Calculated properties

Sc8Te3S (I4mm); PET-MAD-S 1.6 (machine-learned potential) (remark: doubtful: the cell and its end members may not have kept one structure); formation energy referenced to the P4/nmm phases of Sc2S and Sc2Te: 38.89 meV/atom